Calculated properties

Task: estimate the HSE06 result for N substituting for O (next to 1 Cd and 3 Zn) in CdZn4O5 in I-4 (1 in 15).
Answer: cell parameter a 7.376 angstrom, unit-cell parameter c 4.683 angstrom, ⟨dNN⟩ (dopant site, 4-fold coordination) 2.056 angstrom and volume change per atom 0.403 %

Q: What does HSE12s give for the (11-20) surface of TaVB4 in P6/mmm (9.1 Å film)?
A: The work function Φ is 4.86 eV.

Task: estimate the PET-OMat-S (machine-learned potential) result for intermetallic Sc₃Cu₂ in P4/mmm.
Answer: formation energy -0.20 eV per atom

Task: estimate the PBEsol result for S on the Se site (S_Se) (site 1 of 3) in cadmium mercury selenide (Cd₃HgSe₄) in Pmn2₁ (1 in 16).
Answer: substitution energy -0.09 eV